DFT results

CaAl2HfO6 (P4/mmm, No. 123)
functional: revPBE
formation energy per atom: -2.66 eV/atom

rocksalt hafnium mononitride
functional: PW91
bulk modulus: 273 GPa
observed: bulk modulus 306 GPa (rock salt, from single-crystal elastic constants)